## Sn3 cluster adsorbed on clean TiN(100), best structure from the search, no reaction with the substrate
PBEsol results
remark: the same calculation in r2SCAN+rVV10 missed its lab check
binding energy per atom against isolated adatoms (positive if bound): 0.26 eV
energy to detach one atom as an isolated adatom: 0.20 eV

## a 2-atom Mo cluster on graphene, lowest form found, unreacted with the surface
PBEsol results
remark: the same calculation in r2SCAN+rVV10 missed its lab check; the program warned about an electronic state
binding energy per atom against isolated adatoms (positive if bound): 2.21 eV
energy to detach one atom as an isolated adatom: 4.43 eV
energy per atom relative to the bulk metal: 4.50 eV
binding energy per atom against free atoms (positive if bound): 2.62 eV

## a 3-atom Ru cluster on Ag(111), lowest form found, unreacted with the surface
RPBE results
remark: the same calculation in r2SCAN+rVV10 missed its lab check
binding energy per atom against isolated adatoms (positive if bound): 1.45 eV
energy to detach one atom as an isolated adatom: 2.28 eV
energy per atom relative to the bulk metal: 2.57 eV
binding energy per atom against free atoms (positive if bound): 3.40 eV

## a 2-atom Cu cluster on α-cristobalite SiO2(101) with 4.9 NH2 per nm², lowest form found, unreacted with the surface
r2SCAN+rVV10 results
remark: this method missed its lab check; may include a change of the surface itself; the surface is metastable, as it has a lower form
binding energy per atom against isolated adatoms (positive if bound): 1.00 eV
energy to detach one atom as an isolated adatom: 1.99 eV
energy per atom relative to the bulk metal: 2.08 eV
binding energy per atom against free atoms (positive if bound): 2.06 eV

## a 4-atom Co cluster on Pt(111), lowest form found, unreacted with the surface
r2SCAN+rVV10 results
remark: this method missed its lab check; includes a change of the slab's own moment; the program warned about an electronic state
binding energy per atom against isolated adatoms (positive if bound): 0.20 eV
energy to detach one atom as an isolated adatom: 0.22 eV

## a 3-atom Sn cluster on Si(111), with one H on each top Si atom, lowest form found, unreacted with the surface
rev-vdW-DF2 results
remark: the same calculation in r2SCAN+rVV10 missed its lab check; rests on an intact structure that is metastable against reacting with the surface
binding energy per atom against isolated adatoms (positive if bound): 1.34 eV
energy to detach one atom as an isolated adatom: 2.26 eV

## adsorbed nickel cluster of 5 atoms on the clean W-terminated WC(0001) surface, best structure from the search, no reaction with the substrate
RPBE results
remark: the same calculation in r2SCAN+rVV10 missed its lab check
binding energy per atom against isolated adatoms (positive if bound): 0.16 eV
energy to detach one atom as an isolated adatom: 0.31 eV
energy per atom relative to the bulk metal: -0.14 eV
binding energy per atom against free atoms (positive if bound): 4.27 eV
energy to split into adsorbed clusters of 3 and 2 atoms: 0.39 eV

## 1T-HfS2-monolayer-supported W6 cluster, best structure from the search, no reaction with the substrate
rev-vdW-DF2 results
remark: the same calculation in r2SCAN+rVV10 missed its lab check; rests on an intact structure that is metastable against reacting with the surface
binding energy per atom against isolated adatoms (positive if bound): 0.93 eV
energy to detach one atom as an isolated adatom: 2.04 eV
energy per atom relative to the bulk metal: 2.70 eV
binding energy per atom against free atoms (positive if bound): 6.03 eV
energy to split into adsorbed clusters of 4 and 2 atoms: 4.01 eV
energy to split into adsorbed clusters of 3 and 3 atoms: 4.02 eV

## a 3-atom Bi cluster on W(110), lowest form found, unreacted with the surface
r2SCAN+rVV10 results
remark: this method missed its lab check
binding energy per atom against isolated adatoms (positive if bound): -0.09 eV
energy to detach one atom as an isolated adatom: -0.15 eV
binding energy per atom against free atoms (positive if bound): 4.35 eV

## a 2-atom W cluster on bare AlN(10-10), lowest form found, unreacted with the surface
r2SCAN+rVV10 results
remark: this method missed its lab check
binding energy per atom against isolated adatoms (positive if bound): 1.46 eV
energy to detach one atom as an isolated adatom: 2.92 eV
energy per atom relative to the bulk metal: 3.61 eV
binding energy per atom against free atoms (positive if bound): 4.74 eV

## a 3-atom Co cluster on bare θ-TaN(0001), ending in Ta, lowest form found, unreacted with the surface
r2SCAN+rVV10 results
remark: this method missed its lab check; the program warned about an electronic state; the slab's magnetism may be an artefact; its magnetic state differs between methods
binding energy per atom against isolated adatoms (positive if bound): -0.03 eV
energy to detach one atom as an isolated adatom: 0.01 eV
binding energy per atom against free atoms (positive if bound): 4.76 eV

## W 5-atom cluster on the bare (001) face of tetragonal W2N (β-Mo2N-type), best structure from the search, no reaction with the substrate
r2SCAN+rVV10 results
remark: this method missed its lab check; rests on an intact structure that is metastable against reacting with the surface; the slab's magnetism may be an artefact; the surface is metastable, as it has a lower form
binding energy per atom against isolated adatoms (positive if bound): 0.93 eV
energy to detach one atom as an isolated adatom: 1.34 eV
energy per atom relative to the bulk metal: 1.62 eV
binding energy per atom against free atoms (positive if bound): 6.73 eV
energy to split into adsorbed clusters of 3 and 2 atoms: 1.91 eV

## molybdenum cluster containing 6 atoms, supported on ruthenium(0001), best structure from the search, no reaction with the substrate
PBEsol results
remark: the same calculation in r2SCAN+rVV10 missed its lab check
binding energy per atom against isolated adatoms (positive if bound): 0.17 eV
energy to detach one atom as an isolated adatom: 0.35 eV
energy per atom relative to the bulk metal: 0.84 eV
binding energy per atom against free atoms (positive if bound): 6.28 eV
energy to split into adsorbed clusters of 4 and 2 atoms: 0.93 eV
energy to split into adsorbed clusters of 3 and 3 atoms: 0.77 eV

## cluster of 6 Al atoms on adsorbate-free Ge(100) in the p(2×2) buckled-dimer reconstruction, best structure from the search, no reaction with the substrate
rev-vdW-DF2 results
remark: the same calculation in r2SCAN+rVV10 missed its lab check; may include a change of the surface itself; a larger cell may hold a lower, longer shape; the flat form isn't level
binding energy per atom against isolated adatoms (positive if bound): 0.50 eV
energy per atom relative to the bulk metal: 0.22 eV
binding energy per atom against free atoms (positive if bound): 3.13 eV
energy to split into adsorbed clusters of 4 and 2 atoms: -0.21 eV
energy to split into adsorbed clusters of 3 and 3 atoms: -0.24 eV

## a 3-atom Ru cluster on Cu(100), lowest form found, unreacted with the surface
PBEsol results
remark: the same calculation in r2SCAN+rVV10 missed its lab check
binding energy per atom against isolated adatoms (positive if bound): 1.00 eV
energy to detach one atom as an isolated adatom: 1.38 eV
energy per atom relative to the bulk metal: 2.25 eV
binding energy per atom against free atoms (positive if bound): 5.52 eV

## nickel cluster containing 6 atoms, supported on titanium(0001), best structure from the search, no reaction with the substrate
r2SCAN+rVV10 results
remark: this method missed its lab check; a larger cell may hold a lower, longer shape; the slab's magnetism may be an artefact; a cluster changed between flat and heaped in this method
binding energy per atom against isolated adatoms (positive if bound): 0.38 eV
energy to detach one atom as an isolated adatom: 0.55 eV
energy per atom relative to the bulk metal: -0.01 eV
binding energy per atom against free atoms (positive if bound): 4.86 eV
energy to split into adsorbed clusters of 4 and 2 atoms: 0.63 eV
energy to split into adsorbed clusters of 3 and 3 atoms: 0.63 eV

## monolayer MoS2 with an adsorbed In_5 cluster, best structure from the search, no reaction with the substrate
r2SCAN+rVV10 results
remark: this method missed its lab check; a larger cell may hold a lower, longer shape; the program warned about an electronic state
binding energy per atom against isolated adatoms (positive if bound): 0.48 eV
energy to detach one atom as an isolated adatom: 0.57 eV
binding energy per atom against free atoms (positive if bound): 1.82 eV
energy to split into adsorbed clusters of 3 and 2 atoms: 1.46 eV

## Au5 cluster adsorbed on clean MgO(100), best structure from the search, no reaction with the substrate
rev-vdW-DF2 results
remark: the same calculation in r2SCAN+rVV10 missed its lab check; the program warned about an electronic state
binding energy per atom against isolated adatoms (positive if bound): 1.06 eV
energy to detach one atom as an isolated adatom: 0.86 eV
energy per atom relative to the bulk metal: 1.23 eV
binding energy per atom against free atoms (positive if bound): 2.14 eV
energy to split into adsorbed clusters of 3 and 2 atoms: 0.91 eV

## rhodium cluster containing 3 atoms, supported on molybdenum(110), best structure from the search, no reaction with the substrate
r2SCAN+rVV10 results
remark: this method missed its lab check
binding energy per atom against isolated adatoms (positive if bound): 0.10 eV
energy to detach one atom as an isolated adatom: 0.23 eV
energy per atom relative to the bulk metal: -0.30 eV
binding energy per atom against free atoms (positive if bound): 6.09 eV

## a 2-atom Rh cluster on bare TiC(100), lowest form found, unreacted with the surface
RPBE results
remark: the same calculation in r2SCAN+rVV10 missed its lab check
binding energy per atom against isolated adatoms (positive if bound): 0.36 eV
energy to detach one atom as an isolated adatom: 0.72 eV
energy per atom relative to the bulk metal: 0.98 eV
binding energy per atom against free atoms (positive if bound): 4.00 eV

## a 5-atom Ir cluster on monolayer WS2, lowest form found, unreacted with the surface
rev-vdW-DF2 results
remark: the same calculation in r2SCAN+rVV10 missed its lab check
binding energy per atom against isolated adatoms (positive if bound): 1.76 eV
energy to detach one atom as an isolated adatom: 2.87 eV
energy per atom relative to the bulk metal: 2.87 eV
binding energy per atom against free atoms (positive if bound): 4.84 eV

## a 4-atom Ir cluster on bare RuO2(110), lowest form found, unreacted with the surface
PBEsol results
remark: the same calculation in r2SCAN+rVV10 missed its lab check; rests on an intact structure that is metastable against reacting with the surface; the slab's magnetism may be an artefact
binding energy per atom against isolated adatoms (positive if bound): 1.61 eV
energy to detach one atom as an isolated adatom: 3.06 eV
energy to split into adsorbed clusters of 2 and 2 atoms: 3.16 eV

## a 2-atom Cu cluster on Al(111), lowest form found, unreacted with the surface
PBEsol results
remark: the same calculation in r2SCAN+rVV10 missed its lab check
binding energy per atom against isolated adatoms (positive if bound): 0.22 eV
energy to detach one atom as an isolated adatom: 0.45 eV
energy per atom relative to the bulk metal: 0.70 eV
binding energy per atom against free atoms (positive if bound): 3.38 eV

## Sn_3/α-Al2O3(0001) (clean surface), best structure from the search, no reaction with the substrate
r2SCAN+rVV10 results
remark: this method missed its lab check
binding energy per atom against isolated adatoms (positive if bound): 0.97 eV
energy to detach one atom as an isolated adatom: 1.81 eV
binding energy per atom against free atoms (positive if bound): 2.89 eV

## silver cluster containing 5 atoms, supported on iridium(111), best structure from the search, no reaction with the substrate
RPBE results
remark: the same calculation in r2SCAN+rVV10 missed its lab check
binding energy per atom against isolated adatoms (positive if bound): 0.04 eV
energy to detach one atom as an isolated adatom: 0.07 eV
energy per atom relative to the bulk metal: -0.06 eV
binding energy per atom against free atoms (positive if bound): 2.08 eV
energy to split into adsorbed clusters of 3 and 2 atoms: 0.10 eV

## 2-atom Sb cluster on bare NiSi(010), in the setting Pnma, whose b is the shortest axis, lowest-energy structure found, surface reactions included
r2SCAN+rVV10 results
remark: this method missed its lab check; may include a change of the surface itself; it reacts with the surface, and a lower structure may well be missing; the thin slab distorts; the surface is metastable, as it has a lower form
binding energy per atom against isolated adatoms (positive if bound): 0.01 eV
binding energy per atom against free atoms (positive if bound): 3.84 eV

## monolayer WSe2 with an adsorbed Nb_6 cluster, best structure from the search, no reaction with the substrate
PBEsol results
remark: the same calculation in r2SCAN+rVV10 missed its lab check
binding energy per atom against isolated adatoms (positive if bound): 3.00 eV
energy per atom relative to the bulk metal: 2.46 eV
energy to split into adsorbed clusters of 4 and 2 atoms: 5.38 eV
energy to split into adsorbed clusters of 3 and 3 atoms: 4.88 eV

## 2-atom Mo cluster on bare bixbyite In2O3(111), lowest-energy structure found, surface reactions included
HSE06+D3(BJ)//r2SCAN+rVV10 results
remark: the same calculation in r2SCAN+rVV10 missed its lab check; it reacts with the surface, and a lower structure may well be missing
binding energy per atom against isolated adatoms (positive if bound): 0.74 eV
binding energy per atom against free atoms (positive if bound): 4.52 eV

## a 5-atom Au cluster on bare monoclinic HfO2(-111), lowest form found, unreacted with the surface
rev-vdW-DF2 results
remark: the same calculation in r2SCAN+rVV10 missed its lab check; rests on an intact structure that is metastable against reacting with the surface
binding energy per atom against isolated adatoms (positive if bound): 1.14 eV
energy to detach one atom as an isolated adatom: 0.91 eV
energy per atom relative to the bulk metal: 1.09 eV
binding energy per atom against free atoms (positive if bound): 2.28 eV
energy to split into adsorbed clusters of 3 and 2 atoms: 0.76 eV

## Cu5 cluster adsorbed on clean GaAs(110), best structure from the search, no reaction with the substrate
rev-vdW-DF2 results
remark: the same calculation in r2SCAN+rVV10 missed its lab check; may include a change of the surface itself; an atom lies within the surface
binding energy per atom against isolated adatoms (positive if bound): 0.69 eV
energy per atom relative to the bulk metal: 0.82 eV
binding energy per atom against free atoms (positive if bound): 2.78 eV
energy to split into adsorbed clusters of 3 and 2 atoms: 0.73 eV

## 2-atom Al nanocluster on ML h-BN, best structure from the search, no reaction with the substrate
r2SCAN+rVV10 results
remark: this method missed its lab check
binding energy per atom against isolated adatoms (positive if bound): 0.78 eV
energy to detach one atom as an isolated adatom: 1.56 eV
energy per atom relative to the bulk metal: 2.66 eV
binding energy per atom against free atoms (positive if bound): 1.08 eV

## Ru_2/α-MoO3(010) (clean surface), best structure from the search, no reaction with the substrate
HSE06+D3(BJ)//r2SCAN+rVV10 results
remark: the same calculation in r2SCAN+rVV10 missed its lab check; the program warned about an electronic state
binding energy per atom against isolated adatoms (positive if bound): 0.37 eV
energy to detach one atom as an isolated adatom: 0.75 eV
binding energy per atom against free atoms (positive if bound): 3.59 eV